Computed values

Cu$_{4}$Zr$_{2}$Se$_{3}$S$_{3}$ [Cm]
functional: AM05
remark: doubtful: it includes the strain energy of another functional's geometry
energy of mixing ΔE$_{mix}$ (reference states: Cu$_{2}$ZrS$_{3}$ and Cu$_{2}$ZrSe$_{3}$, both in space group C2/m): 8.649 meV atom⁻¹

Cu$_{4}$Zr$_{2}$Se$_{5}$S [Cm]
functional: AM05
remark: doubtful: it includes the strain energy of another functional's geometry
energy of mixing ΔE$_{mix}$ (reference states: Cu$_{2}$ZrS$_{3}$ and Cu$_{2}$ZrSe$_{3}$, both in space group C2/m): 11.08 meV atom⁻¹